Calculated properties

According to rev-vdW-DF2, CdSn3O4 (P4mm) has an energy of formation of -1.26 eV/atom. According to SevenNet-l3i5 (machine-learned potential), Sr2Y4Au4ZnAgIn6 (No. 44) has an energy of formation of -0.62 eV/atom. According to PBEsol, LaTaN2O (No. 69) (-0.75% biaxial strain parallel to (001)) has a volume of 12.8 Å³/atom. According to r2SCAN+rVV10, MgMn2Cl6 (No. 12) (remark: not the ground state) has an energy of formation of -1.87 eV/atom. At the HSE06+D3(BJ) level, SnPt2S2Se4 (No. 156) (remark: doubtful) shows a theoretical band gap of 0.21 eV. At the M05-2X level, C7H5Br2NO2 (No. 2) ([010] axis strained uniaxially by +1%) shows a theoretical smallest direct gap of 6.493 eV. At the MACE-MPA-0 (machine-learned potential) level, RuCo3NiAg3 (No. 1) (P1 ordering, 53% unlike pairs) shows an energy relative to the P1 order with 40% unlike pairs of 3.552 meV/atom. At the r2SCAN level, rock-salt ZrN (Fm-3m) shows a density of 7.246 g/cm³, a mean distance to the nearest neighbour of 2.293 Å, a lattice constant a of 4.586 Å and a mean distance from the Zr site to its 6 nearest neighbours of 2.293 Å. Experimentally, it has a density of 7.09 g/cm³ (fcc) and a = 4.567 Å (NaCl type). At the optB88-vdW level, TiS2O6 (No. 164) (remark: doubtful) shows a mean electron mass of 1.44 m_e. At the PBEsol level, Cd3WN4 (No. 121) shows a bulk modulus of 130 GPa. According to TM, CoIn2Si2 (No. 12) (cell parameters taken from CoAl2Si2) has a theoretical band gap of 0.00 eV. At the PET-OMat-S (machine-learned potential) level, TiMo3 (No. 225) shows a longitudinal speed of sound in a polycrystal of 5.719 km/s, a transverse speed of sound in a polycrystal of 2.537 km/s and an elastic Debye temperature of 340.3 K.